Computed values

compound	symmetry	theory	remark	largest spin moment on one atom [μB]
BaRhF6	R-3m	r2SCAN	-	0.604
σ-Ni2O7P2	P21/c	HISS	not the ground state	1.803